Computed values

HSE gives V_O-Y_Hf in hafnon (HfSiO4) (charge 0, spin 1/2, about Cs symmetry, nucleus: Y with 7 O at 2.17 to 2.36 Å, part of the defect, 3.66 Å from the atom with the most spin) (remark: this charge is never the stable one; the isotropic part lacks core polarization) a ⁸⁹Y isotropic hyperfine coupling constant of -10.8 MHz and a ⁸⁹Y uniaxial hyperfine constant (A∥ − a_iso)/2 of -2.43 MHz.

HSE predicts that Y_Hf-Ti_Hf in ferroelectric orthorhombic HfO2 (charge 0, spin 1/2, about C1 symmetry, nucleus: Y with 7 O at 2.14 to 2.55 Å, part of the defect, 4.67 Å from the atom with the most spin) (remark: hardly checked against measurements for such a metal; a lower, rearranged state exists; the electron may be partly the host's own; the isotropic part lacks core polarization) has a ⁸⁹Y isotropic hyperfine coupling constant of -1.55 MHz and a ⁸⁹Y uniaxial hyperfine constant (A∥ − a_iso)/2 of -1.05 MHz.